Calculated properties

| formula | case | functional | remark | IR intensity per cell with the field normal to the surface [km/mol] |
|---|---|---|---|---|
| amorphous InGaZnO₄ with 6.9 OH/nm² | band of the symmetric W-F stretch of F bonded to W (one mode per cell) at the reacting site after the step O-WF5* + H2O → O-WF4(OH)* + HF (earlier: WF6 binds at O-H and loses F as HF), 1.2 nm² supercell | GGA-PBEsol | not checked against measurements; one small patch, and a learned potential made the glass; the product may have lower forms | 39 |
| α-cristobalite SiO₂(101) with a single-silanol density of 4.9 nm⁻² | band of the O-H stretch of OH bonded to Zr (the 3rd highest in wavenumber of 3 such; one mode per cell) at the reacting site before the step Zr-O-H* + HfCl4 → Zr-O-HfCl3* + HCl (earlier: ZrCl4 binds at O-H and loses Cl as HCl, then H2O replaces the grafted group's Cl with OH, releasing HCl (three times)), 1.6 nm² supercell | rev-vdW-DF2 | not checked against measurements | 16 |